Calculated properties

Q: What does r2SCAN give for soddyite (U$_{2}$SiO$_{8}$·2H$_{2}$O)?
A: The field gradient Vzz (U) is 99.0 ×10²¹ V/m², the field gradient's asymmetry (U) is 0.25, the field gradient Vzz (H) is 3.69 ×10²¹ V/m², the field gradient's asymmetry (H) is 0.12, the quadrupole coupling size (H) is 0.255 MHz and the highest NQR line (H) is 0.199 MHz.

Q: What does r2SCAN give for MgAgAu2Zn (P21/m)?
A: The field gradient Vzz (Zn) is -1.98 ×10²¹ V/m², the field gradient's asymmetry (Zn) is 0.27, the quadrupole coupling size (Zn) is 5.85 MHz and the highest NQR line (Zn) is 1.73 MHz.

Task: estimate the r²SCAN+U result for BiFeSbO$_{6}$ (P312, no. 149).
Answer: field gradient Vzz (Sb) 4.21 ×10²¹ V/m², field gradient's asymmetry (Sb) 0.00, quadrupole coupling size (Sb) 55.3 MHz, highest NQR line (Sb) 16.6 MHz, field gradient Vzz (O) -10.1 ×10²¹ V/m² and field gradient's asymmetry (O) 0.61

Q: What does r²SCAN+U give for Na$_{3}$NiIn$_{2}$O$_{6}$ (C2/m, no. 12)?
A: The field gradient Vzz (Ni) is 6.39 ×10²¹ V/m², the field gradient's asymmetry (Ni) is 0.12, the quadrupole coupling size (Ni) is 25.0 MHz, the highest NQR line (Ni) is 12.6 MHz, the field gradient Vzz (In) is 6.15 ×10²¹ V/m² and the field gradient's asymmetry (In) is 0.81.